* K₂NaZnF₆ (potassium sodium zinc fluoride) in I4/m: HSE DOS within ~0.2 eV of EF 0.623 states/eV per atom
* Fe2Ni7 in P-31m: r²SCAN DOS within ~0.2 eV of EF 1.377 states/eV per atom, spin polarization around the Fermi energy -38.62 %, maximum local spin moment 0.696 Bohr magnetons
* Co-Pd-Ni compound Co₃PdNi₂ in Amm2: HISS DOS within ~0.2 eV of EF 0.323 states/eV per atom, spin polarization around the Fermi energy -40.51 %, maximum local spin moment 2.311 Bohr magnetons
* Ti2Ru2Co2ZnAl in P-4m2: GGA-PBEsol DOS within ~0.2 eV of EF 0.744 states/eV per atom, polycrystalline shear modulus in the Voigt-Reuss-Hill approximation 93.42 GPa, Young's modulus (Voigt–Reuss–Hill average) 244.4 GPa, C11 340.9 GPa, C12 137.3 GPa, C13 157.9 GPa
* Sc-Cd-Ga compound Sc₂CdGa₂ in P4/mbm: optB88-vdW DOS within ~0.2 eV of EF 0.662 states/eV per atom
* Cs2IrF6 in Fm-3m, +3% biaxial strain in the (111) plane, other dimensions held: r²SCAN (remark: doubtful) DOS within ~0.2 eV of EF 0.917 states/eV per atom
* Zr6GaP2 in P-62m, +1.5% biaxial strain in the (0001) plane: MVS DOS within ~0.2 eV of EF 0.274 states/eV per atom
* hafnium digermanide (HfGe₂) in Cmcm: rMS-RPBEl DOS within ~0.2 eV of EF 0.288 states/eV per atom
* BaMn₃O₄ (barium manganese oxide) in Cmmm, in the unit cell of BaCu₃O₄: GGA-PBEsol DOS within ~0.2 eV of EF 0.462 states/eV per atom, spin polarization around the Fermi energy -45.56 %, maximum local spin moment 3.376 Bohr magnetons
* NbCo2Sn in Fm-3m: SCAN DOS within ~0.2 eV of EF 0.341 states/eV per atom, Fermi velocity averaged over the Fermi surface 3.792 10⁵ m/s, spin polarization around the Fermi energy 85.38 %, maximum local spin moment 1.464 Bohr magnetons
* Ni-Ga compound Ni₃Ga in I4/mmm: r2SCAN+SOC DOS within ~0.2 eV of EF 1.240 states/eV per atom
* NbSnS4 in C2/m: r2SCAN+rVV10 DOS within ~0.2 eV of EF 0.422 states/eV per atom
* Mo-Fe-Pt compound MoFe₂Pt₃ in P4/mmm, (001) biaxial strain, ε = -2.4%: r²SCAN DOS within ~0.2 eV of EF 0.513 states/eV per atom, spin polarization around the Fermi energy -30.27 %, maximum local spin moment 3.311 Bohr magnetons
* NiCuAl2 in P4/mmm: r²SCAN DOS within ~0.2 eV of EF 0.225 states/eV per atom, Fermi velocity averaged over the Fermi surface 9.313 10⁵ m/s
* SnTiTeS₃, isolated sheet: GGA-PBEsol DOS within ~0.2 eV of EF 0.202 states/eV per atom
* Fe-Co compound Fe₆Co in R3̄m, 1.5 GPa: LDA DOS within ~0.2 eV of EF 1.025 states/eV per atom, spin polarization around the Fermi energy 24.93 %, maximum local spin moment 2.309 Bohr magnetons
* δ-TaN in Fm-3m: OFR2 DOS within ~0.2 eV of EF 0.416 states/eV per atom, Fermi velocity averaged over the Fermi surface 9.788 10⁵ m/s
* Sc₅Sb₄Se in I4/m: GGA-PBEsol DOS within ~0.2 eV of EF 0.279 states/eV per atom
* Sc-Pd-Cu compound Sc₂PdCu₂ in I4/mmm: r²SCAN DOS within ~0.2 eV of EF 0.426 states/eV per atom
* Cr8Al in C2/m: r²SCAN DOS within ~0.2 eV of EF 0.684 states/eV per atom
* SrIn₄Ge₃ (strontium indium germanide) in P4/mmm: r²SCAN DOS within ~0.2 eV of EF 0.422 states/eV per atom
* face-centered cubic silver, (110) biaxial strain, ε = -1.5%: HSE DOS within ~0.2 eV of EF 0.236 states/eV per atom, Fermi velocity averaged over the Fermi surface 16.15 10⁵ m/s, mean in-plane stress (negative in compression) -1.027 GPa
* ThSi2-type yttrium disilicide in I4₁/amd, (110) biaxial strain, ε = +1%: r²SCAN DOS within ~0.2 eV of EF 0.399 states/eV per atom, elastic strain energy 2.001 meV per atom, mean in-plane stress (negative in compression) 1.665 GPa
* Ta-Zn compound Ta₃Zn in Pm3̄n, in the unit cell of Ta₃Au: HSE (remark: doubtful) DOS within ~0.2 eV of EF 0.826 states/eV per atom